Calculated properties

According to GAM, AgPS2 in P4mm has a lowest optical phonon at the zone centre (negative if imaginary) of -376.2 cm⁻¹.
At the AM05 level, L11 PtCu in R-3m (under uniaxial strain of -0.5% in the [11-20] direction) shows a density of states within about 0.2 eV of the Fermi level of 0.439 states/eV per atom and a mean Fermi velocity of 7.211 10⁵ m/s.
According to SCAN+rVV10, Sc2Se2Te in Immm ((001) biaxial strain, ε = +0.5%) has a volume of 26.9 Å³ per atom.
At the r2SCAN level, double perovskite LiLa2NbO6 (under uniaxial strain of +0.5% in the [001] direction) shows a mean electron effective mass of 2.14 electron masses.